Within DFT-LDA, a 3-layer stack of MoS2 in AbA CaC AbA stacking (sites lettered from the bottom, anions in capitals) (remark: not checked against measurements) is found to have an average electrostatic potential at the atoms of layer 2 relative to those of layer 1 (layers numbered from the bottom) of 94.8 mV and an average electrostatic potential at the atoms of layer 3 relative to those of layer 2 (layers numbered from the bottom) of -94.8 mV.
Within DFT-LDA, a 5-layer stack of BN in Ab Ca Bc Cb Bc stacking (registry given bottom first, anions in caps) (remark: not checked against measurements) is found to have an average electrostatic potential at the atoms of layer 2 relative to those of layer 1 (layers numbered from the bottom) of -131.2 mV, an average electrostatic potential at the atoms of layer 3 relative to those of layer 2 (layers numbered from the bottom) of -145.3 mV, an average electrostatic potential at the atoms of layer 4 relative to those of layer 3 (layers numbered from the bottom) of -2.6 mV and an average electrostatic potential at the atoms of layer 5 relative to those of layer 4 (layers numbered from the bottom) of -17.0 mV.
Within HSE06 on r²SCAN+rVV10 geometries, the AbA BaB AbA BaB AbA stacking polytype of 5-layer WS2 (registry given bottom first, anions in caps) (remark: not checked against measurements) is found to have an average electrostatic potential at the atoms of layer 2 relative to those of layer 1 (layers numbered from the bottom) of 6.2 mV, an average electrostatic potential at the atoms of layer 3 relative to those of layer 2 (layers numbered from the bottom) of 0.2 mV, an average electrostatic potential at the atoms of layer 4 relative to those of layer 3 (layers numbered from the bottom) of -0.2 mV and an average electrostatic potential at the atoms of layer 5 relative to those of layer 4 (layers numbered from the bottom) of -6.2 mV.
5L WSe2 (AbA CaC AcA CbC BcB) (registry given bottom first, anions in caps) was studied in HSE06 on r²SCAN+rVV10 geometries (remark: not checked against measurements), where its average electrostatic potential at the atoms of layer 2 relative to those of layer 1 (layers numbered from the bottom) equals 51.1 mV, its average electrostatic potential at the atoms of layer 3 relative to those of layer 2 (layers numbered from the bottom) equals 0.2 mV, its average electrostatic potential at the atoms of layer 4 relative to those of layer 3 (layers numbered from the bottom) equals -44.8 mV and its average electrostatic potential at the atoms of layer 5 relative to those of layer 4 (layers numbered from the bottom) equals -8.2 mV.